Calculated properties

1. Ga2SeS (P63mc), -1% biaxial strain in the (0001) plane: r2SCAN+D3(BJ) length of lattice vector a 3.629 Å, unit-cell parameter c 15.86 Å, ρ 4.598 g/cc, mean nearest-neighbour distance 2.381 Å, shortest Ga nearest-neighbour distance 2.343 Å, longest Ga bond length in the first coordination shell 2.430 Å
2. monoclinic ordered Hf0.25Ti0.75Si (Pm): DFT (PBEsol) length of lattice vector a 5.035 Å, unit cell dimension b 3.653 Å, unit-cell parameter c 6.567 Å, ρ 5.973 g/cc, mean nearest-neighbour distance 2.492 Å, conventional unit cell angle β 90.54 degrees
3. cubic Mo (Im-3m): r2SCAN meta-GGA length of lattice vector a 3.155 Å, ρ 10.15 g/cc, mean nearest-neighbour distance 2.732 Å [lab value: a = 3.147 Å (bcc, 293 K), density = 10.2 g/cm³ (bcc, 298 K)]
4. hexagonal Gd-Zr-Pt compound GdZrPt6 (P63/mmc): PBE+U length of lattice vector a 5.795 Å, unit-cell parameter c 9.493 Å
5. monoclinic ordered In0.5Ga0.5Te0.5Se0.5 (P2/m), under 3 GPa: r2SCAN meta-GGA length of lattice vector a 6.996 Å, unit cell dimension b 4.159 Å, unit-cell parameter c 10.03 Å, ρ 6.678 g/cc, mean nearest-neighbour distance 2.843 Å, shortest Se nearest-neighbour distance 2.813 Å
6. orthorhombic ordered Ba0.5Sr0.5Zr0.5Ti0.5O3 (Pmmm), under uniaxial strain of -0.8% in the [010] direction: DFT (PBE) length of lattice vector a 4.123 Å, unit cell dimension b 5.725 Å, unit-cell parameter c 5.788 Å, ρ 5.592 g/cc, mean nearest-neighbour distance 2.177 Å, shortest Sr nearest-neighbour distance 2.862 Å
7. Nd5Ni6In11 (Cmmm): DFT (PBE) length of lattice vector a 14.67 Å, unit cell dimension b 14.70 Å, unit-cell parameter c 4.420 Å
8. monoclinic ordered W0.125Mo0.875 (P2/m): DFT-LDA length of lattice vector a 2.703 Å, unit cell dimension b 8.826 Å, unit-cell parameter c 5.175 Å, ρ 11.69 g/cc, mean nearest-neighbour distance 2.699 Å, conventional unit cell angle β 100.1 degrees
9. tetragonal ordered Zr0.5Ti0.5Ge0.5Si0.5Se4 (I-4m2), under 10 GPa: DFT (PBEsol) length of lattice vector a 8.225 Å, unit-cell parameter c 7.922 Å, ρ 5.401 g/cc, mean nearest-neighbour distance 2.300 Å, d_avg (Se site to first-shell neighbours) 2.245 Å
10. hexagonal MnRh3B2C2 (P-6m2), under uniaxial strain of -2.4% in the [0001] direction: DFT-LDA length of lattice vector a 3.197 Å, unit-cell parameter c 8.372 Å, ρ 9.170 g/cc, mean nearest-neighbour distance 1.961 Å, shortest C nearest-neighbour distance 1.523 Å, longest C bond length in the first coordination shell 1.523 Å
11. orthorhombic ordered Hf0.5Ti0.5Mo0.5W0.5O4 (Pmmm), biaxial ε_∥ = -2%, (100) plane: DFT (PBE) length of lattice vector a 3.100 Å, unit cell dimension b 6.614 Å, unit-cell parameter c 6.778 Å, ρ 7.576 g/cc, mean nearest-neighbour distance 2.015 Å, shortest Mo nearest-neighbour distance 2.035 Å
12. monoclinic ordered Si0.5Ge2.5N4 (Pm), biaxial ε_∥ = +1%, (001) plane: DFT-LDA length of lattice vector a 8.025 Å, unit cell dimension b 3.074 Å, unit-cell parameter c 7.929 Å, ρ 4.951 g/cc, mean nearest-neighbour distance 1.808 Å, shortest N nearest-neighbour distance 1.731 Å